Compound; System; Functional; Remark; Electron-impact ionization rate coefficient (Maxwellian electrons, kT = 2 eV) [m³/s]; Electron-impact ionization rate coefficient (Maxwellian electrons, kT = 3 eV) [m³/s]; Electron-impact ionization rate coefficient (Maxwellian electrons, kT = 5 eV) [m³/s]; Electron-impact ionization rate coefficient (Maxwellian electrons, kT = 10 eV) [m³/s]
gaseous MoI3; name: molybdenum triiodide; binary-encounter-Bethe (BEB) theory on Hartree-Fock orbitals with an ωB97M-V threshold; "not checked against measurements; its ionization threshold is unsure; Hartree-Fock's electronic state may differ from DFT's"; 1.1e-15; 7.8e-15; 4.2e-14; 1.8e-13
gaseous MoO2HCl; name: chlorohydridodioxomolybdenum; binary-encounter-Bethe (BEB) theory on Hartree-Fock orbitals with an ωB97M-V threshold; "not checked against measurements; Hartree-Fock's electronic state may differ from DFT's"; 8.8e-17; 1e-15; 8.8e-15; 5.5e-14
gaseous GaMe2F; name: fluorodimethylgallium; binary-encounter-Bethe (BEB) theory on Hartree-Fock orbitals with an ωB97M-V threshold; not checked against measurements; 1.2e-16; 1.2e-15; 9e-15; 5.4e-14
gaseous IrCl2Br2; name: dibromodichloroiridium; binary-encounter-Bethe (BEB) theory on Hartree-Fock orbitals with an ωB97M-V threshold; "not checked against measurements; its ionization threshold is unsure; Hartree-Fock's electronic state may differ from DFT's; a ground state's spin is unsure"; 3.2e-16; 3.1e-15; 2.2e-14; 1.2e-13
gaseous SbCl2(SMe); name: dichloro(methanethiolato)antimony; binary-encounter-Bethe (BEB) theory on Hartree-Fock orbitals with an ωB97M-V threshold; not checked against measurements; 5.7e-16; 4.4e-15; 2.7e-14; 1.3e-13
gaseous RuH(CO)2; name: dicarbonylhydridoruthenium; binary-encounter-Bethe (BEB) theory on Hartree-Fock orbitals with an ωB97M-V threshold; "not checked against measurements; Hartree-Fock's electronic state may differ from DFT's"; 5e-16; 3.1e-15; 1.7e-14; 8e-14
gaseous Ge(OEt); name: ethoxogermanium; binary-encounter-Bethe (BEB) theory on Hartree-Fock orbitals with an ωB97M-V threshold; not checked against measurements; 9.6e-16; 4.5e-15; 2e-14; 8.3e-14
gaseous MgO; name: magnesium monoxide; binary-encounter-Bethe (BEB) theory on Hartree-Fock orbitals with an ωB97M-V threshold; "not checked against measurements; spin-contaminated"; 5.9e-16; 2.9e-15; 1.2e-14; 4.4e-14
gaseous HOCl; name: hypochlorous acid; binary-encounter-Bethe (BEB) theory on Hartree-Fock orbitals with an ωB97M-V threshold; not checked against measurements; 7.2e-17; 7e-16; 5.2e-15; 3e-14
gaseous Mo(OMe)4; name: tetramethoxomolybdenum; binary-encounter-Bethe (BEB) theory on Hartree-Fock orbitals with an ωB97M-V threshold; "not checked against measurements; its ionization threshold is unsure; Hartree-Fock's electronic state may differ from DFT's; a ground state's spin is unsure"; 8.7e-16; 4.8e-15; 2.7e-14; 1.4e-13
gaseous CF3; name: trifluoromethyl radical; binary-encounter-Bethe (BEB) theory on Hartree-Fock orbitals with an ωB97M-V threshold; not checked against measurements; 1.9e-17; 1.9e-16; 1.8e-15; 1.5e-14
gaseous SnFCl2; name: dichlorofluorotin; binary-encounter-Bethe (BEB) theory on Hartree-Fock orbitals with an ωB97M-V threshold; not checked against measurements; 1.5e-16; 1.5e-15; 1.1e-14; 6.5e-14